DFT-LDA predicts that BeY3PS4 (P-43m, cubic) has a conduction-band effective mass of 0.92 m₀.
MACE-MPA-0 (machine-learned potential) predicts that ZnSnPAs (P3m1) has a formation enthalpy of -0.17 eV per atom.